Calculated properties

With r2SCAN+D3(BJ)+SOC, we obtain for Mg2SeTe in I-42d a theoretical band gap of 2.9 eV.
Calculations on La6Zn4AlGa in I4/mmm with OFR2 yield a density of states within about 0.4 eV of the Fermi level of 0.925 states/eV per atom.
With EAM (force field), we obtain for Fe$_3$Pt$_2$Ni intermetallic in P4/mmm, No. 123 a volume of 12 Å³ per atom.
With PBEsol+DMFT, we obtain for TiSiC$_2$ in P-4m2, No. 115 (4.5 GPa) a largest lasting moment of a d shell in the paramagnet of 0.047 μB and a largest instantaneous moment of a d shell of 1.443 μB.